Computed values

Task: estimate the PBEsol result for Ag2HgSnS4 [I-42m] (under uniaxial strain of +0.5% in the [001] direction) (remark: without LO-TO splitting).
Answer: highest phonon wavenumber at q = 0 (without LO–TO splitting) 327 cm-1

Q: What does PBEsol give for AlZr4InC2 [P-6m2] (remark: without LO-TO splitting)?
A: The highest phonon wavenumber at q = 0 (without LO–TO splitting) is 585 cm-1.

Q: What does PBEsol give for MgSi2O5 [Cmcm] (remark: without LO-TO splitting)?
A: The highest phonon wavenumber at q = 0 (without LO–TO splitting) is 900 cm-1.

Task: estimate the HSE06+D3 result for chlorine azide [Cmc21] (remark: without LO-TO splitting).
Answer: highest phonon wavenumber at q = 0 (without LO–TO splitting) 2338 cm-1

Task: estimate the r2SCAN result for trigonal dilithium hexafluorozirconate (remark: without LO-TO splitting).
Answer: highest phonon wavenumber at q = 0 (without LO–TO splitting) 579 cm-1

Q: What does CHGNet 0.3.0 (machine-learned potential) give for Pb2MgSnTe4 [R3m] (under biaxial strain of +1% in the (11-20) plane) (remark: without LO-TO splitting)?
A: The highest phonon wavenumber at q = 0 (without LO–TO splitting) is 150 cm-1.

Q: What does HSE06 give for ZrInZn2 [I-4m2] (remark: without LO-TO splitting)?
A: The highest phonon wavenumber at q = 0 (without LO–TO splitting) is 185 cm-1.

Task: estimate the PBEsol result for LiVF6 [C2/m] (remark: without LO-TO splitting).
Answer: highest phonon wavenumber at q = 0 (without LO–TO splitting) 674 cm-1

Q: What does r²SCAN+D3(BJ) give for SnZr3SSe7 [P3m1] (remark: without LO-TO splitting)?
A: The highest phonon wavenumber at q = 0 (without LO–TO splitting) is 314 cm-1.

Task: estimate the LDA result for YAsV2O8 [I-4m2] (remark: without LO-TO splitting).
Answer: highest phonon wavenumber at q = 0 (without LO–TO splitting) 940 cm-1

Q: What does LDA give for NaCl-type scandium monophosphide (remark: without LO-TO splitting)?
A: The highest phonon wavenumber at q = 0 (without LO–TO splitting) is 332 cm-1.

Q: What does r2SCAN give for hcp cobalt metal [P63/mmc] (shear strain of +3% between the [1-100] and [0001] directions) (remark: without LO-TO splitting)?
A: The highest phonon wavenumber at q = 0 (without LO–TO splitting) is 127 cm-1.